1. a-InGaZnO₄ cooled at a rate of 3 × 10¹² K/s, Ga atom (bonded to 4 O; 3.65 Å from the defect) at an O vacancy (charge 0; the missing O was bonded to 2 Ga and 2 Zn; nearest metals Ga at 1.5 Å, Zn at 1.8 Å, Zn at 1.9 Å, Ga at 2.4 Å and Zn at 3.5 Å): DFT-r2SCAN (remark: not checked against measurements; a learned potential made the glass; with the core hole its sign may differ) ΔEB(Ga 1s, initial state) with respect to the pristine-film Ga average 0.17 eV, Ga 1s binding energy shift in the initial-state approximation, relative to the same atom without the defect -0.10 eV